First-principles data

r2SCAN+rVV10 predicts that Ag2CdSiTe2Se2 in C2 (remark: the crystal is unstable) has an energy to give off solid Se of 0.51 eV per Se atom.